First-principles data

Al1 I5 Pb1 (space group I-4) by hybrid DFT (HSE06) → computed E_g (direct) 2.68 eV
TeBr2Cl2 (space group I-42m) by an independent-particle absorption spectrum (r²SCAN+rVV10, shifted to HSE06's gap) → optical birefringence at 589 nm 0.191, refractive index at 589 nm 2.36, computed blueshift of the optical absorption onset from the electronic band gap 0.04 eV
Pd4Al5Si3 (space group P-43m) by DFT (PBEsol) → crystal density 5.49 g/cm3, DOS at E_F 0.34 per eV per atom
Al2 La1 Zn2 (space group I4/mmm) by DFT (r2SCAN) → r2SCAN electron-phonon resistivity at 300 K in the lowest-resistivity direction 11.56 μΩ-cm, resistivity anisotropy ρ_max/ρ_min (r2SCAN) 1.99, ρ_ph(77 K) from Ziman's formula with r2SCAN 2.15 μΩ-cm, phonon-limited temperature coefficient of resistivity α (r2SCAN, 300 K) 0.366 % per K, Drude relaxation time at 300 K 15.3 fs, Drude plasma frequency calculated with r2SCAN 4.81 eV
Al1 Pt1 Si1 (space group Pnma) by DFT (PBE) → magnetic moment 0.00 μB per atom
Au1 Ba2 F2 P1 (space group P63/mmc) by hybrid DFT (HSE06) → computed E_g (direct) 0.45 eV
Cs2Rb2(N3)3Br (space group Pn-3) by DFT (r2SCAN) → cell volume per atom 22.8 Å³ per atom
Pd1 Sr2 Tl1 (space group Fm-3m) by DFT (r2SCAN) → ΔH_f -0.41 eV/atom
C3 Lu1 N1 Ta3 (space group P4/nmm) by DFT (LDA) → crystal density 14.34 g/cm3, DOS at E_F 0.26 per eV per atom
Cu1 Li1 S1 (space group P4/nmm) by DFT (r2SCAN) → ΔH_f -0.83 eV/atom
Ca1 Ga2 Ge2 O8 (space group P-1) by DFT (r2SCAN) → electron DOS mass 0.36 m_e, m*_e along the lightest axis 0.34 m_e, electron effective mass in the heaviest direction 0.39 m_e, energy of the next band above the CBM at the same k-point, relative to the CBM 3.37 eV, hole DOS mass 12.37 m_e, hole effective mass in the lightest direction 3.23 m_e
Ca3Al2N4 (space group P21/c) by DFT (r2SCAN) → magnetic moment 0.00 μB per atom